Calculated properties

r2SCAN+rVV10 on r2SCAN geometries gives one impact of a neutral 50 eV Ar atom on fluorinated (-111) facet of m-HfO2 carrying 18.3 F per nm² (polar angle 0°, aim 0.1 Å from highest Hf, trajectory clearing F at 1.8 Å above the top by 0.54 Å and Hf at the top by 0.10 Å, T_slab = 0 K) (remark: not checked against measurements; one trajectory, not a mean) a lasting energy change (of the relaxed slab and whatever left it, at rest, over the untouched slab and the free projectile) of 8.05 eV.
PBEsol on r2SCAN geometries gives one impact of a neutral 25 eV Xe atom on a-SiO2 with an areal Si-CH3 density of 4.1 per nm² (perpendicular incidence, aimed 0.1 Å off the highest Si atom, path 1.28 Å from H (1.7 Å above the top) and 1.40 Å from C (0.8 Å above the top), substrate at 0 K) (remark: not checked against measurements; one trajectory, not a mean; a learned potential made the glass; too near zero to tell its sign) a lasting energy change (of the relaxed slab and whatever left it, at rest, over the untouched slab and the free projectile) of -0.03 eV.